monoclinic Bi₃SbSeTe₅ [Cm], biaxial ε∥ = +2%, (100) plane / PBE+D3 / strain energy Es 5.728 meV per atom / mean in-plane stress σ∥ (positive = tensile) 1.356 GPa
trigonal Hf₂ZrSe₆ [P-3m1], biaxial ε∥ = -0.8%, (0001) plane / PBE+D3(BJ) / strain energy Es 1.456 meV per atom / mean in-plane stress σ∥ (positive = tensile) -1.157 GPa
Cu2InAlO4 [P-3m1], -2% biaxial strain in the (10-10) plane / PBEsol / strain energy Es 10.25 meV per atom / mean in-plane stress σ∥ (positive = tensile) -7.080 GPa
rhombohedral ordered Si₀.₅Ge₀.₅ [R-3m], biaxial ε∥ = -0.5%, (0001) plane / Tersoff (force field) / strain energy Es 0.674 meV per atom / mean in-plane stress σ∥ (positive = tensile) -1.021 GPa